| compound | space group | case | functional | remark | result | measured |
|---|---|---|---|---|---|---|
| CaCd$_{2}$ZnO$_{4}$ (calcium cadmium zinc oxide) | P3m1 | - | PW91 | - | calculated direct band gap 0.646 eV | - |
| Cs$_{3}$PtF$_{5}$ (cesium platinum fluoride) | P4/mbm | - | MACE-MPA-0 (machine-learned potential) | - | minimum optical phonon frequency ω$_{min}$ at the Γ point (imaginary modes negative) -46.27 1/cm | - |
| InGaO3 | Cm | +0.8% uniaxial strain along [001] | DFT (PBEsol) | - | lattice parameter along the a axis 12.13 angstrom; b lattice parameter 3.174 angstrom; cell parameter along the c axis 6.474 angstrom; mass per unit volume 6.455 g cm⁻³; nearest-neighbor distance averaged over all atoms 1.956 angstrom; shortest O nearest-neighbour distance 1.870 angstrom | - |
| rocksalt carborundum | - | - | DFT (PBE) | - | density of electronic states g(E) within roughly 0.2 eV on either side of the Fermi level 0.151 states/eV per atom; average v$_{F}$ 5.056 10⁵ m/s; total energy per atom referenced to the zinc-blende (B3) structure 742.5 meV/atom | - |
| ordered MnGa$_{0.6}$Al$_{0.4}$ | C2/m | spins ferromagnetic | LDA (VWN) | - | density of electronic states g(E) within roughly 0.4 eV on either side of the Fermi level 0.608 states/eV per atom; degree of spin polarisation around E$_{F}$ -33.10 %; largest atomic spin magnetic moment 2.383 Bohr magnetons | - |
| β-trimagnesium diarsenide | P$\bar{3}$m1 | - | hybrid DFT (HSE06) | - | calculated E$_{gap}$ 1.5 eV | Mg3As2 (cubic, Ia-3): band gap = 2.6 eV |
| Ge$_{3}$N$_{4}$ (trigermanium tetranitride) | I$\bar{4}$3d | - | DFT (PBEsol) | - | volume per atom 11 Å³ per atom | - |
| ordered Mg$_{0.75}$Cd$_{0.25}$ | Pm$\bar{3}$m | +2.4% uniaxial strain along [001] | RPBE | - | density of electronic states g(E) within roughly 0.2 eV on either side of the Fermi level 0.424 states/eV per atom; average v$_{F}$ 10.48 10⁵ m/s; strain energy 1.956 meV/atom; uniaxial stress (tension positive) 0.924 GPa | - |
| Cu-In-Au-Sn compound CuIn$_{4}$AuSn$_{4}$ | C2 | -0.75% biaxial strain in the (001) plane | DFT (PBEsol) | - | maximum first-shell Au–neighbour separation r$_{max}$ 2.887 angstrom; out-of-plane strain normal to (001) 0.685 % | - |
| Ba-Cd compound BaCd | Pm$\bar{3}$m | - | DFT (r2SCAN) | - | density of electronic states g(E) within roughly 0.2 eV on either side of the Fermi level 0.726 states/eV per atom; average v$_{F}$ 6.290 10⁵ m/s | - |
| Ge2SSe | - | sheet, -2.4% biaxial strain in its plane | DFT (PBE) | - | nearest-neighbor distance averaged over all atoms 2.468 angstrom; separation of the outermost nuclei along the surface normal 2.521 angstrom; shortest S nearest-neighbour distance 2.406 angstrom; maximum first-shell S–neighbour separation r$_{max}$ 2.500 angstrom | - |
| InGaAl8As10 | Cm | - | DFT (PBEsol) | doubtful: it includes the strain energy of another functional's geometry | enthalpy of formation -0.4 eV per atom | - |
| CoNiSi$_{4}$ (cobalt nickel silicide) | P4/mmm | -4.5% biaxial strain in the (001) plane, other dimensions held | WC | - | density of electronic states g(E) within roughly 0.2 eV on either side of the Fermi level 0.169 states/eV per atom | - |
| CsCl-type lithium auride | Pm$\bar{3}$m | - | DFT (PBEsol) | - | lattice parameter along the a axis 3.087 angstrom; mass per unit volume 11.51 g cm⁻³; nearest-neighbor distance averaged over all atoms 2.673 angstrom; shortest Li nearest-neighbour distance 2.673 angstrom; maximum first-shell Li–neighbour separation r$_{max}$ 2.673 angstrom | - |
| Hf$_{2}$CN | Cm | - | DFT (r2SCAN) | doubtful: it includes the strain energy of another functional's geometry | enthalpy of formation -1.4 eV per atom | - |
| In$_{2}$AlP$_{2}$As | I$\bar{4}$m2 | - | DFT (PBEsol) | - | enthalpy of formation -0.3 eV per atom | - |
| In$_{3}$Al$_{3}$P$_{3}$Sb$_{2}$As | Pmm2 | - | PET-MAD-S 1.6 (machine-learned potential) | - | volume per atom 26 Å³ per atom | - |
| ordered Ge$_{0.25}$Si$_{0.75}$ | P3m1 | - | GFN1-xTB (tight binding) | - | minimum optical phonon frequency ω$_{min}$ at the Γ point (imaginary modes negative) 77.02 1/cm | - |
| Ni$_{2}$InSb (nickel indium antimonide) | Fm$\bar{3}$m | - | DFT (PBEsol) | without LO-TO splitting | highest phonon wavenumber at q = 0 (without LO–TO splitting) 153 1/cm | - |
| ordered Ba$_{0.5}$Sr$_{0.5}$ZrO$_{3}$ | Fm$\bar{3}$m | - | DFT (PBEsol) | - | minimum optical phonon frequency ω$_{min}$ at the Γ point (imaginary modes negative) -145.2 1/cm | - |
| ordered Ga$_{0.5}$Al$_{0.5}$Sb | Cm | +1.6% biaxial strain in the (001) plane | DFT (LDA) | - | maximum first-shell Sb–neighbour separation r$_{max}$ 2.682 angstrom; out-of-plane strain normal to (001) -1.290 % | - |
| tetragonal SrTiO3 | I4/mcm | -3% biaxial strain in the (001) plane, other dimensions held | DFT (LDA) | doubtful | reciprocal of the direction-averaged inverse hole effective mass 3.734 m_0 | - |
| InPS4 | I-4 | - | DFT (r2SCAN) | - | enthalpy of formation -0.5 eV per atom | - |
| In$_{2}$Ga$_{3}$AlN$_{6}$ (indium gallium aluminum nitride) | Cm | -1.5% biaxial strain in the (001) plane | DFT (LDA) | - | electron band mass 0.14 m_0 | - |